First-principles data

HfNaCsO₃ [#107] by HSE06 -> theoretical energy band gap 5.1 eV
orthorhombic zinc silicon nitride [#33] by DD-r2SCANH with spin-orbit coupling -> theoretical energy band gap 5.6 eV
Rh₂PtSrO₆ [#15] by r²SCAN -> theoretical energy band gap 1.8 eV
AlHSe [#156] by HSE06 -> theoretical energy band gap 4.0 eV
molybdenum difluoride dioxide (MoO₂F₂) [#9] by DD-r2SCANH with spin-orbit coupling -> theoretical energy band gap 6.5 eV
Mg₄KAs₃ [#123] by HSE06 -> theoretical energy band gap 1.6 eV
Sn₃Ir₂RuAc₃ [#189] by r²SCAN -> theoretical energy band gap 0.0 eV
OsLi₄H₆ [#167] by G0W0 with spin-orbit coupling -> theoretical energy band gap 4.4 eV